Computed values

With r2SCAN+rVV10, we obtain for Na2Ti6O13 [C2/m] an E_coh of 6.47 eV atom⁻¹.

Calculations on TlPbI3 [Cmcm] with r2SCAN+D3 yield a calculated Eg^dir of 2.50 eV. Measurements on it find a band gap of 2.3 eV.

Calculations on szomolnokite (FeSO4·H2O) [C2/c] with AM05 yield a spin magnetic moment of Fe of 3.33 μ_B.

Calculations on Th2S3 [Pnma] with BEEF-vdW yield a magnetic moment per atom of 0.00 μB per atom.